AlHfTaO6 (P42nm)
functional: r2SCAN meta-GGA
magnetic moment per atom: 0.00 Bohr magnetons per atom

Zr5Pd6Sn9 (P2221)
functional: r2SCAN meta-GGA
magnetic moment per atom: 0.00 Bohr magnetons per atom

ZnGa2GeAs4 (No. 121)
functional: HSE06 hybrid DFT
magnetic moment per atom: 0.00 Bohr magnetons per atom

Pt4AlGe3 (No. 6)
functional: r2SCAN meta-GGA
magnetic moment per atom: 0.00 Bohr magnetons per atom

Ni27MnO28 (No. 12)
functional: r2SCAN+U
magnetic moment per atom: 0.05 Bohr magnetons per atom

HoPd2Si (Pnma)
functional: r2SCAN meta-GGA
remark: 4f moments left out
magnetic moment per atom: 0.00 Bohr magnetons per atom
experiment: saturation moment per atom 1.92 μB (Fe3C type)

ThCoH2 (No. 63)
functional: r2SCAN meta-GGA
magnetic moment per atom: 0.26 Bohr magnetons per atom

K2ZrO3 (No. 62)
functional: r2SCAN meta-GGA
magnetic moment per atom: 0.00 Bohr magnetons per atom

K2ZrO2(O2) (No. 63)
functional: r2SCAN meta-GGA
magnetic moment per atom: 0.00 Bohr magnetons per atom

BiInTeO6 (No. 149)
functional: r2SCAN meta-GGA
magnetic moment per atom: 0.00 Bohr magnetons per atom

Ni4In2RhRuO12 (No. 1)
functional: r2SCAN meta-GGA
magnetic moment per atom: 0.15 Bohr magnetons per atom

Mo2Pd (No. 11)
functional: DFT (PBEsol)
magnetic moment per atom: 0.00 Bohr magnetons per atom

AgNiO2 (No. 11)
functional: r2SCAN meta-GGA
magnetic moment per atom: 0.00 Bohr magnetons per atom

Cu2WO4 (No. 122)
functional: r2SCAN+U+rVV10
magnetic moment per atom: 0.00 Bohr magnetons per atom

In2GaTe3 (No. 164)
functional: r2SCAN+rVV10
magnetic moment per atom: 0.00 Bohr magnetons per atom

Ag2HgGeTe2Se2 (No. 5)
functional: r2SCAN+rVV10
magnetic moment per atom: 0.00 Bohr magnetons per atom

KCu3Ni3Sc(P2O7)4 (No. 1)
functional: r2SCAN+U
magnetic moment per atom: 0.00 Bohr magnetons per atom

Mn2CrTaO6 (No. 155)
functional: r2SCAN+U
magnetic moment per atom: 0.00 Bohr magnetons per atom

CaMg3ZnO5 (R3m)
functional: r2SCAN+rVV10
magnetic moment per atom: 0.00 Bohr magnetons per atom

K2NaAu (No. 63)
functional: r2SCAN+rVV10
magnetic moment per atom: 0.00 Bohr magnetons per atom

BaNbCN (P4/nmm)
functional: r2SCAN meta-GGA
magnetic moment per atom: 0.00 Bohr magnetons per atom

Zr2Ge2SbTe (No. 129)
functional: r2SCAN+rVV10
magnetic moment per atom: 0.00 Bohr magnetons per atom

MnFe3Pd5 (No. 5)
functional: r2SCAN meta-GGA
remark: the magnetic order is undecided
magnetic moment per atom: 0.66 Bohr magnetons per atom

Y5Sn4 (No. 193)
functional: r2SCAN meta-GGA
magnetic moment per atom: 0.00 Bohr magnetons per atom